Calculated properties

Q: What does DD-PBE0 give for interstitial O2 in a-InGaZnO4 (cooling rate 3 K/ps) (at a site beside a void where it rests at charge 0 as a triplet O2 molecule, with O bonded to no metal, and O bonded to no metal, Fermi level at the conduction band minimum, against O2 gas) (remark: a learned potential made the glass; not checked against measurements, and a related check on crystals missed; without dispersion; one site in one model; includes a lasting rearrangement of the glass)?
A: The formation energy at charge -1 is 0.34 eV and the formation energy at charge -2 is -0.18 eV.

Q: What does r²SCAN with semicore states give for an O atom (bonded to 1 In and 2 Zn at 1.86 to 2.16 Å) in amorphous In-Ga-Zn-O (In:Ga:Zn = 1:3:6) (defect-free, quenched sample 2) (remark: such values missed their lab check; a learned potential made the glass)?
A: The nuclear quadrupole coupling constant C_Q of ¹⁷O is 3.59 MHz.

Task: estimate the r²SCAN+rVV10 result for WOCl4 on OH/H-terminated Si(100)-(2×1), one of each per dimer, with the OH groups all on one side of the dimer row (coverage 0.85 per nm², intact) (remark: the gap nearly closes, so it's sensitive to the cell and method).
Answer: q_ads (Bader, net) -0.10 e and vacuum level shift upon adsorption 0.73 eV

Q: What does rev-vdW-DF2 give for an adsorbed Pt monomer on the clean (0001) surface of beta-Si3N4 (remark: the same calculation in r2SCAN+rVV10 missed its lab check on metal adatoms; the surface is metastable, as it has a lower form)?
A: The Ead, free-atom reference (negative for exothermic adsorption) is -5.533 eV.

Task: estimate the r²SCAN result for a Ga atom (bonded to 4 O; 3.60 Å from the defect) at an O vacancy holding two H (charge 0; as two H on metals; the missing O was bonded to 2 In, 1 Ga and 1 Zn; nearest metals Ga at 2.2 Å, Zn at 2.2 Å, In at 2.2 Å, In at 2.3 Å and In at 3.6 Å) in amorphous In-Ga-Zn-O (In:Ga:Zn = 10:1:1) (remark: not checked against measurements; a learned potential made the glass; with the core hole its sign may differ).
Answer: Ga 1s binding energy shift in the initial-state approximation, relative to the Ga mean in the pristine film -0.07 eV and Ga 1s binding energy shift without final-state effects, relative to the same atom in the absence of the defect 0.05 eV

Task: estimate the r²SCAN result for the Mg_{Si}–Vac_{O} pair in α-quartz silica [P3221] (charge -2) (remark: the vacancy's electrons may be shared out unevenly).
Answer: average Bader charge of 2 O atoms 3.3 Å from the defect center -1.62 e, Bader effective charge of an individual O atom at a distance of 3.4 Å from the defect center -1.63 e, average Bader charge of 2 Si atoms 3.6 Å from the defect center 3.20 e, Bader effective charge of an individual O atom at a distance of 3.7 Å from the defect center -1.62 e, Bader effective charge of an individual O atom at a distance of 3.9 Å from the defect center -1.62 e and Bader effective charge of an individual Si atom at a distance of 4.1 Å from the defect center 3.22 e

Task: estimate the PBEsol ΔSCF on r²SCAN+rVV10 geometries result for a Cl atom (in Cl3Si; bonded to Si; one of 3 alike) of reacted SiCl4 (split into Cl3Si (on O) and Cl (on Mo)) on Mo(110) surface with a 1/2 ML (2×1) oxygen overlayer in threefold sites (coverage 0.89 per nm²) (remark: not checked against measurements; other products may be lower).
Answer: chemical shift of the chlorine 2p3/2 binding energy relative to chlorine bonded to silicon in SiCl4 vapour, corrected by adding the work function of the adsorbate-free surface -1.33 eV

Q: What does r²SCAN with semicore states give for an In atom (bonded to 6 O at 2.10 to 2.40 Å) in amorphous ternary oxide containing indium and gallium in a mole ratio of 1 to 1 (defect-free, quenched sample 4) (remark: such values missed their lab check, which had only other elements; a learned potential made the glass)?
A: The QCC C_Q for In-115 is 163 MHz.

Q: What does B2GP-PLYP-D3(BJ)//ωB97X-D3(BJ) give for the dissociative attachment process e + TiCl3(OAc) → Cl⁻ + TiCl2(OAc) in the gas phase (remark: not checked against measurements)?
A: The thermochemical onset at 0 K is -0.11 eV.

Q: What does r²SCAN+rVV10 give for a single Mo adatom on one layer of pseudomorphic Nb on W(110) (remark: the added element's arrangement is assumed)?
A: The shortest adatom–Nb bond length at the saddle point of the hop with the lowest activation energy is 2.43 Å, the adatom height at the transition state of the easiest hop, relative to the clean surface's outermost atom is 1.92 Å, the Bader charge at the saddle point for the most favorable hop is -0.43 e and the magnitude of the adatom's Hirshfeld magnetic moment (spin only) at the easiest hop's transition state is 1.07 μB.

Task: estimate the RPBE ΔSCF on r²SCAN+rVV10 geometries result for a Cl atom (in AlCl2; bonded to Al) of reacted AlCl3 (split into AlCl2 (on Ru) and Cl (on Ru)) on bare Ru(0001) (coverage 0.99 per nm²) (remark: its lab check passed, but had no case like this; other products may be lower).
Answer: Cl 2p3/2 core-electron binding energy (CEBE) from EF on a scale anchored to one measured line 198.40 eV

Q: What does a collision-limit estimate on r²SCAN-D4//PBE0-D3(BJ) give for the gas-phase reaction Zr(OMe)4(NH2Me) → Zr(OMe)4 + MeNH2 (remark: not checked against measurements)?
A: The maximum possible log10 k∞ at 200 °C, k∞ in s⁻¹ is 10.2, the maximum possible log10 k∞ at 300 °C, k∞ in s⁻¹ is 11.4 and the maximum possible log10 k∞ at 400 °C, k∞ in s⁻¹ is 12.2.

Task: estimate the B3LYP-D4/C-PCM result for the intermediate in the aqueous cleavage of the Si-F bond of Si(SiH3)3-F (a cluster model of silicon after a halogen's etch) by water (helped by NH3) (3 further explicit waters, etchant at 1 mol/L, associative path; at this point: adduct).
Answer: distance between the central Si and the leaving F 2.093 Å, Si–O distance to the incoming group 1.780 Å and angle θ between the newly formed bond and the bond to the leaving group (LG) 176 degrees

Q: What does r²SCAN with half a core hole give for an O atom (neighbours Ga at 1.99 Å (which has 5 O), In at 2.16 Å (5 O), Ga at 2.20 Å (5 O), In at 2.38 Å (6 O)) in amorphous In-Ga-Zn-O (In:Ga:Zn = 3:1:1) (defect-free, quenched sample 2, 1 eV broadening, energy scale calibrated to ZnO's measured peak) (remark: not checked against measurements; a learned potential made the glass)?
A: The maximum cross-section σ_max of the 1st of 4 O K-edge absorption peaks is 1.00 Mb, the maximum cross-section σ_max of O K-edge absorption peak 2 of 4 is 1.04 Mb, the O K-edge NEXAFS cross section at the 3rd of 4 maxima is 0.39 Mb and the O K-edge absorption cross section at the 4th of 4 peaks is 0.38 Mb.

Q: What does r²SCAN give for a (101) twin grain boundary in MnP-type NiSi decorated with interstitial N atoms (1.98 solute atoms per nm²) (remark: a lower structure may exist)?
A: The minimum N-Si distance is 1.78 Å, the minimum N-Ni distance is 1.92 Å, the N solute Bader net charge is -2.30 e and the GB expansion along the plane normal, referenced to the clean GB is 0.08 Å.

Q: What does harmonic transition-state theory on r²SCAN+rVV10//rev-vdW-DF2 give for the reaction CCCC* → CCC* + C* on Al/Rh-terminated RhAl(110) (remark: the same calculation in rev-vdW-DF2 missed its lab check on barriers)?
A: The log10 kf(200 °C) in s⁻¹ is -13.5, the log10 kf(300 °C) in s⁻¹ is -8.9, the log10 kf(400 °C) in s⁻¹ is -5.7 and the 300 °C reverse rate constant per site at unit coverages, log10(k/s⁻¹) is 4.3.

Task: estimate the r²SCAN result for V2HfH4 [I41/a] (r2SCAN structure).
Answer: Sharvin conductance per unit area through the (001) plane 0.420 ×10¹⁵ S/m², Sharvin conductance per unit area through the (100) plane 0.556 ×10¹⁵ S/m², Sharvin conductance per unit area through the (110) plane 0.549 ×10¹⁵ S/m², Sharvin conductance per unit area through the (101) plane 0.547 ×10¹⁵ S/m² and Sharvin conductance per unit area through the (111) plane 0.551 ×10¹⁵ S/m²

Task: estimate the r²SCAN result for N migration by the interstitial mechanism in zinc-blende GaAs [F-43m] (path: the lowest for long-range travel, charge 0).
Answer: migration energy 1.20 eV

Task: estimate the transition-state theory on optB88-vdW//r²SCAN+rVV10 result for the reaction O-H* + Ru(tmm)(CO)3 → O-Ru(CO)3(tmm·H)* (Ru(tmm)(CO)3 = tricarbonyl(trimethylenemethane)ruthenium) at a full inhibitor layer of aniline (bound by aniline + OH* → C6H6N* + H2O; 2.7 per nm²), less one molecule per cell, on amorphous TiO2 with 4.1×10¹⁴ OH/cm² (1.46 nm² cell, gas at 10 Pa) (remark: not checked against measurements; an unconfirmed saddle; one patch of a glass that a learned potential made; with estimated vibrations).
Answer: Arrhenius activation energy of the reaction from the adsorbed state at 250 °C 0.95 eV, log10 of the surface reaction rate constant relative to the adsorbed state, k in s⁻¹, T = 250 °C 3.7, log10 of the backward rate constant (s⁻¹) at 250 °C 1.9 and log10 of the site-normalised forward rate (s⁻¹) at 250 °C, reverse step neglected -2.0

Task: estimate the ωB97M-V//ωB97X-D3(BJ) result for the gas-phase dissociative ionization e⁻ + tBuCl → CH3CCl(CH2)CH3 + H⁺ + 2 e⁻ (parent molecule: tert-butyl chloride).
Answer: thermochemical onset at 0 K 17.76 eV

Q: What does optB88-vdW//rev-vdW-DF2 give for the elementary step Si(CH3)(OC(CH3)(CHC(CH3)(O)))* → SiOC(CH3)(CHC(CH3)(O))* + CH3* over Co(0001) (remark: the same calculation in rev-vdW-DF2 missed its lab check)?
A: The intrinsic activation energy of the surface step, from the adsorbed reactant is 1.73 eV.

Q: What does LAK on r²SCAN geometries give for a Zn atom (bonded to 4 O at 1.96 to 2.17 Å) in amorphous ternary oxide containing indium and zinc in a mole ratio of 1 to 3 (defect-free, quenched sample 4) (remark: such values missed their lab check; a learned potential made the glass)?
A: The ⁶⁷Zn NQCC (C_Q) is 24.5 MHz.

Q: What does r²SCAN on HSE06 geometries give for the Mg_{Hf}–Vac_{O} pair in monoclinic hafnium oxide [P21/c] (charge -1, spin 1/2, on the O site with 3 Hf at a mean 2.08 Å, about C1 symmetry, nucleus: O with 2 Hf at 1.98 to 2.07 Å and 1 Mg at 2.03 Å, 3.94 Å from the atom with the most spin) (remark: in a test radical the isotropic part was over 25% off the all-electron value)?
A: The isotropic hyperfine parameter a for ¹⁷O is -9.64 MHz and the ¹⁷O axial hyperfine parameter b with A∥ = a + 2b is -1.33 MHz.

Task: estimate the harmonic transition-state theory on r²SCAN+rVV10//rev-vdW-DF2 result for cyclo[CH(SiCl)CHCHCHCH]* to cyclo[CH(Si)CHCHCHCH]* + Cl* over Si-terminated C54-TiSi2(111) (remark: the same calculation in rev-vdW-DF2 missed its lab check on barriers).
Answer: log10 kf(200 °C) in s⁻¹ 2.6, log10 kf(300 °C) in s⁻¹ 4.0, log10 kf(400 °C) in s⁻¹ 5.0 and 300 °C reverse rate constant per site at unit coverages, log10(k/s⁻¹) 7.2